First-principles data

Q: What does r²SCAN+rVV10//rev-vdW-DF2 give for the CH2NH2* → CHNH2* + H* step on the Si-terminated PtSi(011) slab (axes b < a < c) (remark: the same calculation in rev-vdW-DF2 missed its lab check)?
A: The activation barrier from the adsorbed reactant is 1.20 eV.

Q: What does optB88-vdW//rev-vdW-DF2 give for the loss of one H atom from adsorbed CCHC(C)O to the Mo(110) surface, leaving CCC(C)O* and H* (remark: not checked against measurements)?
A: The reaction energy (each species adsorbed separately) is 0.13 eV.

Q: What does r2SCAN meta-GGA give for Al0.75Sc0.25N (wurtzite), Zr content 6.25% of cation sites, compensating cation vacancies 2.08% of cation sites (zero stress, one Al32Sc12Zr3N48 special quasirandom structure (SQS), single-domain) (remark: not checked against measurements)?
A: The piezoelectric constant e33 is 2.65 C/m², the piezoelectric constant e31 is -0.64 C/m², the piezoelectric constant e15 is -0.20 C/m² and the piezoelectric constant e31,f of a clamped film is -2.13 C/m².

Task: estimate the rev-vdW-DF2//r²SCAN+rVV10 result for the reaction Si-H* + SiH3Cl → Si-Cl* + SiH4 on H-terminated Si(110) (one H per top-layer Si atom) (1.25 nm² periodic slab model) (remark: not checked against measurements).
Answer: reaction energy (from the separated reactants to the adsorbed products) -0.21 eV, reaction energy (from the separated reactants to the separated products) -0.08 eV and desorption energy of the gaseous product 0.12 eV

Q: What does DFT (PBEsol) give for Sc randomly substituted for Si in scandium monosilicide [Cmcm] (6.2 defects per 100 lattice sites, i.e. 12% of the Si sublattice)?
A: The typical distance from Si to the nearest Si is 2.43 Å, the typical distance from Si to the nearest Sc is 2.71 Å and the typical distance from Sc to the nearest Sc is 3.04 Å.

Q: What does scalar-relativistic CCSD(T) give for the boron–aluminum neutral-atom pair in isolation (different orbitals for different spins, lowest state found) (remark: unlike r2SCAN's)?
A: The net number of unpaired spins (0.7 Å apart) is 0.00, the net number of unpaired spins (0.8 Å apart) is 0.00 and the net number of unpaired spins (0.9 Å apart) is 0.00.

Task: estimate the r²SCAN+rVV10 result for the ligand transfer F* + HCl → Cl* + HF, which hands Cl to a top Zn atom (originally bonded to 4 F and 1 O) on fluorinated wurtzite ZnO(10-10), with 11.9 F per nm² (1.34 nm² cell) (remark: not checked against measurements; the surface is metastable, as it has a lower form).
Answer: adsorption energy before reaction (negative if bound) -0.43 eV, reaction energy (from the separated reactants to the separated products) -0.54 eV and reaction energy (from the separated reactants to the adsorbed products, before desorption) -0.59 eV

Task: estimate the r2SCAN meta-GGA result for palladium [Fm-3m] (pure shear stress on the (111) plane in the [1-10] direction) (remark: a lower, probably false magnetic state was set aside).
Answer: true shear stress (at 14% shear strain) 1.92 GPa, true shear stress (at 15.8% shear strain) 2.12 GPa, true shear stress (at 16.6% shear strain) 2.16 GPa, true shear stress (at 17.5% shear strain) 2.17 GPa, true shear stress (at 19.2% shear strain) 2.11 GPa and true shear stress (at 21% shear strain) 1.84 GPa